Computed values

Q: What does DFT-r2SCAN give for an O atom (of a hydroxyl; neighbours Ga at 1.92 Å (which has 5 O), Zn at 2.09 Å (4 O), Zn at 2.13 Å (4 O); H at 0.979 Å; 0.98 Å from the defect) at interstitial H (charge +1; as a hydroxyl; nearest metals Zn at 2.4 Å, Zn at 2.4 Å, Zn at 2.4 Å, Ga at 2.4 Å and In at 2.7 Å) in a-InGaZnO4 (low density, 5.53 g/cc) (remark: not checked against measurements; a learned potential made the glass; without the cell's charged background, about 0.2 eV higher per unit of positive charge; with the core hole its sign may differ)?
A: The O 1s binding energy shift in the initial-state approximation, relative to the O mean in the pristine film is 1.08 eV and the defect-induced initial-state shift in the O 1s binding energy of the same atom is 1.56 eV.

Q: What does PBEsol on r²SCAN+rVV10 geometries give for a freestanding (111)-oriented film of R3-phase HfO2 (2 cation layers thick) (Miller indices based on a 5.1 × 5.1 × 5.1 Å unit cell, unpassivated, surfaces named according to the polarization before relaxation) (remark: not checked against measurements; the film left that phase as it relaxed, and what it became depends on the search)?
A: The surface excess energy per unit area relative to the parent crystal, averaged over both sides is 1.031 J m-2, the energy with respect to the bulk monoclinic (P21/c) phase is 901.3 meV per cation and the E_vac at the face with positive polarisation charge referenced to E_vac at the face with negative polarisation charge is 0.00 eV.

Q: What does PBEsol at r²SCAN's lattice give for the complex formed by a carbon substitutional on silicon and a fluorine substitutional on oxygen in alpha-quartz silica in P3_221, no. 154 (charge +1, C1 symmetry, local vibrational mode: the 3rd highest of 4, mostly of atoms other than the defect's C and F) (remark: its lab check passed, but had no case like this; may lie within the host's longitudinal optical band)?
A: The ω_harm is 1220 cm-1.

Q: What does r²SCAN+rVV10//rev-vdW-DF2 give for gaseous Zn2(S2CNEt2)4 in the saturated vapor over solid Zn2(S2CNEt2)4 (molecular solid, space group: P21/c, formula units per primitive cell: 2) (remark: the same calculation in rev-vdW-DF2 missed its lab check on differences between like compounds; melting and decomposition are ignored)?
A: The molar fraction at a saturation vapour pressure of 1 Torr is 3.4e-06.

Task: estimate the transition-state theory on r²SCAN+rVV10 result for tetrakis(tert-butoxo)hafnium adsorbed on a full inhibitor layer of butanal (bound by butanal → C4H7O* + ½ H2; 3.8 per nm²) on bare Ru(0001) surface (surface cell area 1.57 nm²) (remark: not checked against measurements; with estimated vibrations).
Answer: molecular desorption activation energy from the local Arrhenius slope at 250 °C 0.99 eV, log10 A (s⁻¹), molecular desorption, 250 °C 20.8, log10 of the rate constant for non-dissociative desorption in s⁻¹ at 150 °C 9.0, log10 of the rate constant for non-dissociative desorption in s⁻¹ at 250 °C 11.3 and log10 of the rate constant for non-dissociative desorption in s⁻¹ at 350 °C 12.8